DFT results

| compound | case | functional | remark | segregation energy at the most stable site, relative to a substitutional site in bulk Ru (negative = favorable segregation) [eV] |
|---|---|---|---|---|
| Mn at the Σ13 (31-40)[0001] symmetric tilt grain boundary in hcp Ru | one solute atom per 0.83 nm² | DFT (r2SCAN) | this method missed its lab check | -0.53 |